Within r²SCAN with HSE06 band edges, a Cd-site vacancy in ordered Cd₀.₇₅Zn₀.₂₅O [Pmn2₁, orthorhombic] (Wyckoff position 2a (0, 0.16, 0)) (remark: further charges may be stable) is found to have a no. of unpaired electrons for defect charge +2 of 0.00, a no. of unpaired electrons for defect charge -1 of 1 and a no. of unpaired electrons for defect charge -2 of 0.00.
The (331) face of pyrochlore Lu₂V₂O₇ (outermost layer LuVO₄ (out of Lu₃VO₄), subsurface 2 O) was studied in r2SCAN, where its work function Φ equals 3.67 eV.
A native Sn interstitial in SrCaSn [Pnma, orthorhombic] (growth conditions most conducive to defect formation) was studied in r²SCAN with HSE06 band edges, where its defect formation energy at the valence band maximum (q = -2) equals 3.35 eV.
The (110) face of Mn₂NbAl [Fm3̄m, cubic] (outermost layer Mn₂NbAl, subsurface Mn₂NbAl) was studied in r2SCAN, where its E_surf equals 1.81 J m-2.
As and Mg on each other's sites in Mg2AsN3 [Cmc21] (charge: 0) was studied in r2SCAN, where its site-exchange energy for two neighboring atoms equals 3.71 eV.
The (100) surface of Cu2MnAl Heusler alloy [Fm-3m] (ending in half a plane of Cu over MnAl) was studied in r2SCAN, where its direction-averaged surface stress (tensile positive) equals 1.0 N/m.
Pt interstitial migration in GaP (neutral) was studied in CCSD(T) embedded in RPA+ (remark: The region's orbitals weren't clearly set apart from the rest in both structures, so the two regions may not be alike), where its 3D migration barrier equals 0.83 eV.
The (110) surface of A15 Mo3Al [Pm-3n] (ending in half a plane of Al over Mo) was studied in r2SCAN, where its E_surf equals 3.03 J m-2.
Within r²SCAN with HSE06 band edges, As in an interstitial position in ferroelectric LiTaO₃ [R3c, rhombohedral] (growth conditions most conducive to defect formation) is found to have a formation energy ΔEf with the Fermi level at the center of the bandgap of 1.41 eV.
Within r2SCAN, a random alloy of Fe0.733Ni0.267B [Cmcm] is found to have a mean nearest-neighbour Fe–B distance of 2.15 angstrom and a mean nearest-neighbour Ni–B distance of 2.15 angstrom.
Within CCSD(T) embedded in RPA+, V_{O} migration in anatase TiO₂ (+2 charge state) (remark: not checked against measurements) is found to have a migration barrier for a second-nearest-neighbor hop of 2.79 Å of 1.35 eV.
The (100) face of CrP [Pnma, orthorhombic] (outermost layer P, subsurface Cr) was studied in r2SCAN, where its local magnetic moment of the topmost Cr atoms equals 2.33 μB.